Computed values

The etch reaction SnF4(s) + DME(g) → SnF4(DME)(g) (DME = 1,2-dimethoxyethane) of bulk solid SnF4 (I4/mmm) was studied in ωB97M-V//r2SCAN+rVV10 (remark: only r2SCAN+rVV10 has a lab check's verdict), where its overall reaction energy per atom removed equals 0.36 eV. The reaction Cu* + HCl(g) + 2 CO(g) → Cu vacancy holding 1 H + CuCl(CO)2(g) at a top Cu atom (originally bonded to 1 O) on clean (111) surface of Cu2O (cell area 1.24 nm²) was studied in r2SCAN+rVV10 (remark: not checked against measurements; its electronic state is in doubt), where its overall reaction energy per atom removed equals -1.22 eV. The reaction Zr* + 4 F* + PMe3(g) → Zr vacancy + ZrF4(PMe3)(g) at a top Zr atom (originally bonded to 6 F) on amorphous ZrF4 (1.39 nm² cell) was studied in ωB97M-V//r2SCAN+rVV10 (remark: not checked against measurements; one site of one small amorphous model), where its overall reaction energy per atom removed equals 2.11 eV. The etch reaction GaF3(s) + 3 iPrOH(g) → Ga(OiPr)3(g) + 3 HF(g) of bulk solid GaF3 (R-3c) was studied in HSE06-D3(BJ)//r2SCAN+rVV10 (remark: only r2SCAN+rVV10 has a lab check's verdict), where its overall reaction energy per atom removed equals 3.17 eV. Within HSE06-D3(BJ)//r2SCAN+rVV10, the reaction Hf* + 4 F* + 3 Zn(C2H5)2(g) → Hf vacancy + HfF(C2H5)3(g) + 3 ZnF(C2H5)(g) at a top Hf atom (originally bonded to 6 F; already out on the surface, 6.3 Å from its lattice site) on F-covered monoclinic HfO2(-111), 18.3 F atoms/nm² (for a reconstructed variant of the surface, lateral cell area 1.31 nm²) (remark: r2SCAN+rVV10 missed its lab check on which materials etch; the surface has many rebuilt forms, and lower ones may exist; the surface is metastable, as it has a lower form) is found to have an overall reaction energy per atom removed of 5.95 eV. The reaction Al* + 3 F* + 2 THF(g) → Al vacancy + AlF3(THF)2(g) at a top Al atom (originally bonded to 6 F) on α-AlF3(01-12) at its sixfold site (1.92 nm² cell) was studied in ωB97M-V//r2SCAN+rVV10 (remark: not checked against measurements), where its overall reaction energy per atom removed equals 2.98 eV. Within r2SCAN+rVV10, the reaction Ba* + 2 F* + C2H6(g) → Ba vacancy + BaF(C2H5)(g) + HF(g) at a top Ba atom (originally bonded to 7 F) on BaF2 surface with (111) orientation (cell area 1.48 nm²) (remark: this method missed its lab check on which materials etch) is found to have an overall reaction energy per atom removed of 8.91 eV. The reaction Al* + 3 F* + 2 CH3CN(g) → Al vacancy + AlF3(CH3CN)2(g) at a top Al atom (originally bonded to 3 F and 3 O) on F-terminated α-Al2O3(0001) (10.2 F/nm²) (for a reconstructed variant of the surface, lateral cell area 1.37 nm²) was studied in rev-vdW-DF2//r2SCAN+rVV10 (remark: not checked against measurements; the surface has many rebuilt forms, and lower ones may exist), where its overall reaction energy per atom removed equals 2.35 eV.